Computed values

Q: What does HSE06 (partly with r²SCAN force constants) + T-matrix and Boltzmann transport give for Mo on B's site in zinc-blende BP (F-43m) (charge +1, 2 unpaired electrons, no free-carrier scattering, 1e20 defects/cm³) (remark: the same calculation in r2SCAN missed its lab check on dopants that give free carriers; leaves out scattering by the defect's spin or reorientation; from a small supercell, whose images affect the defect strongly)?
A: The mean phonon-defect scattering rate from the mass change alone (1.5 THz) is 0.29 ns⁻¹, the mean phonon-defect scattering rate from the mass change alone (2 THz) is 1.1 ns⁻¹, the mean phonon-defect scattering rate from the mass change alone (3 THz) is 9.2 ns⁻¹, the mean phonon-defect scattering rate from the mass change alone (4 THz) is 79 ns⁻¹, the mean phonon-defect scattering rate from the mass change alone (6 THz) is 180 ns⁻¹ and the mean phonon-defect scattering rate from the mass change alone (8 THz) is 80 ns⁻¹.

Q: What does r²SCAN+rVV10 give for the reaction Ru(dmbd)(CO)2* + H2 → RuH(CO)2(dmbd·H)* on amorphous Si3N4 with 4.3 NH2 and 4.3 NH per nm², carrying the product of Ru(dmbd)(CO)3 → Ru(dmbd)(CO)2* + CO (cell footprint 1.16 nm²) (remark: one patch of a glass that a learned potential made; the slab has a lower form)?
A: The Bader charge of the reacting Ru atom at the transition state is 0.92 e and the Bader charge of the reacting C atom at the transition state is -0.21 e.

Q: What does DFT-r2SCAN give for a Ga atom (with a share of the trapped electrons; neighbours O at 1.87, 1.87 and 1.91 Å; nearest metal In at 2.67 Å; 1.76 Å from the defect) at an O vacancy (charge 0; the missing O was bonded to 1 In, 2 Ga and 1 Zn; nearest metals In at 1.4 Å, Ga at 1.8 Å, Zn at 2.5 Å, Ga at 2.5 Å and Ga at 3.5 Å) in amorphous indium gallium zinc oxide with an atomic ratio of In:Ga:Zn = 1:2:1 (remark: such values missed their lab check; a learned potential made the glass)?
A: The quadrupole coupling C_Q of ⁷¹Ga is 13.6 MHz and the field-gradient asymmetry η is 0.66.

Q: What does DFT-PBEsol give for the tetragonal polymorph of ZrO2 (P42/nmc) (coherent with the (101) plane of the polar phase at +1% biaxial strain, in its own most stable orientation) (remark: not checked against measurements)?
A: The mean optical permittivity is 5.57.

Q: What does DFT-r2SCAN give for an interstitial Ta atom (Ta(i)) in zinc blende boron nitride (remark: the spin is unsure; a lower state may be missing; the guest may have taken a host atom's site)?
A: The unpaired electrons (charge +5) is 0.0, the unpaired electrons (charge +4) is 1 and the local moment on the Ta atom (charge +4, in its PAW sphere) is 0.70 μB.

Task: estimate the RPBE//rev-vdW-DF2 result for the reaction 5 NbF5(g) + 37/4 SiHCl3(g) + 37/4 H2(g) → Nb5Si3(s) + 25/4 SiF4(g) + 111/4 HCl(g) (remark: this method missed its lab check, putting depositions too far uphill).
Answer: electronic reaction energy 8.65 eV, reaction free energy with each gas at 1 bar (200 °C) 2.65 eV, reaction free energy with each gas at 1 bar (300 °C) 1.40 eV and reaction free energy with each gas at 1 bar (400 °C) 0.16 eV

Task: estimate the r²SCAN with semicore states result for a Zn atom (bonded to 4 O at 1.94 to 2.08 Å) in amorphous phase of InGaZnO4 (270 K/ps quench) (quenched structure 1, no defects) (remark: such values missed their lab check; a learned potential made the glass).
Answer: quadrupole coupling C_Q of ⁶⁷Zn 18.5 MHz

Task: estimate the r²SCAN+rVV10 result for Ti-substituted Pca2₁ ZrO2, 6.25% of cation sites (film orientation (001), biaxial strain +1%, alloy model: one Zr30Ti2O64 SQS, domain state: single, tensor axes: 1 = long axis, 3 = P direction from the fluorite reference).
Answer: clamped-ion piezoelectric constant e33 0.64 C/m², internal-strain part of the piezoelectric constant e33 -2.88 C/m² and clamped-ion elastic constant C33 420 GPa

Task: estimate the DFT-r2SCAN result for Pca21-phase HfO2 doped with 6.25% Al and 3.12% Si (cation-site basis) and containing 1.56% compensating O vacancies (O-site basis) (unstressed, one Hf29Al2SiO63 SQS, uniform polarization inversion, polar → tetragonal → reversed polar) (remark: not checked against measurements; the tetragonal structure is distorted).
Answer: switching barrier 63.5 meV per formula unit, energy of the reversed state relative to the start, with the dopants left in place 52.5 meV per formula unit and spontaneous polarization (half the charge switched along c) 35.4 μC/cm²

Task: estimate the scalar-relativistic r²SCAN result for an isolated system of one neutral sulfur atom and one neutral zirconium atom (lowest-lying state found, measured from the free-atom dissociation limit) (remark: not checked against measurements).
Answer: interaction energy (0.5 Å apart) 1212.2 eV, interaction energy (0.6 Å apart) 690.6 eV, interaction energy (0.7 Å apart) 428.3 eV and interaction energy (0.8 Å apart) 277.5 eV

Task: estimate the DFT-PBEsol result for wurtzite AlN co-doped with Mg (8.33% of cation sites) and Hf (8.33% of cation sites) ((0001)-oriented film at -2% biaxial strain, single Al40Mg4Hf4N48 special quasirandom structure) (remark: not checked against measurements).
Answer: longitudinal sound speed along c at open circuit 9.27 km/s

Q: What does PBEsol on r²SCAN+rVV10 geometries give for a short-circuited Pt(111)/Hf0.5Zr0.5O2(111)/Pt(111) capacitor with the film in the ferroelectric Pca2_1 phase (6 cation layers thick, ordered alloy, fcc Pt strained to match the film, abrupt interfaces, single domain, polarization relative to cubic fluorite) (remark: the same calculation in HSE06 missed its lab check; an electrode reconstructed)?
A: The electron barrier (interface that the polarization points away from) is 2.09 eV, the electron barrier (interface that the polarization points toward) is 2.10 eV, the hole barrier (interface that the polarization points away from) is 1.92 eV and the hole barrier (interface that the polarization points toward) is 1.91 eV.

Task: estimate the RPBE//rev-vdW-DF2 result for the bond-breaking step that turns adsorbed CH3CHCHC into adsorbed CH2CHCHC plus hydrogen adatom on Co/Si-terminated CoSi(100).
Answer: activation barrier from the adsorbed reactant 1.26 eV

Q: What does DFT-r2SCAN give for a F–O defect pair (F(C)–O(i)) in 4H-carborundum (4H host, defect with charge +1 and Cs point-group symmetry)?
A: The mean distance from O to 2 Si neighbours (for the defect's O) is 1.636 Å, the mean distance from F to 2 Si neighbours (for the defect's F) is 1.747 Å and the net spin moment is 0 μB.

Q: What does DFT-r2SCAN give for an O atom (of a hydroxyl; neighbours Zn at 2.08 Å (which has 5 O), In at 2.27 Å (6 O), In at 2.32 Å (6 O); H at 0.971 Å; 0.97 Å from the defect) at interstitial H (charge +1; as a hydroxyl; nearest metals Zn at 2.4 Å, In at 2.5 Å, In at 2.8 Å, Ga at 2.9 Å and Zn at 2.9 Å) in amorphous indium gallium zinc oxide with an atomic ratio of In:Ga:Zn = 1:3:2 (remark: such values missed their lab check; a learned potential made the glass)?
A: The quadrupole coupling C_Q of ¹⁷O is -5.87 MHz and the field-gradient asymmetry η is 0.31.

Task: estimate the r²SCAN with HSE06 band edges result for Ga-site As (As(Ga)) in monoclinic gallium sesquioxide (4i lattice site bonded to 6 O, mean bond length 2.00 Å, best-case growth environment, elemental-referenced chemical potentials of -0.93 eV (As) and -2.99 eV (Ga)) (remark: not checked against measurements).
Answer: formation energy with Fermi level at valence band top (charge +2) -3.96 eV, formation energy with Fermi level at valence band top (charge +1) -0.92 eV, formation energy with Fermi level at valence band top (charge 0) 1.77 eV and formation energy with Fermi level in mid gap 0.23 eV